{"compound": "Al2InN3", "space_group": "P3m1", "system": "neutral nitrogen vacancy defect (site 3 of 6), 48-atom cell", "method": "GGA-PBEsol", "remark": "doubtful", "M_tot per cell [μ_B]": 0.234, "largest atomic spin magnetic moment [μ_B]": 0.009}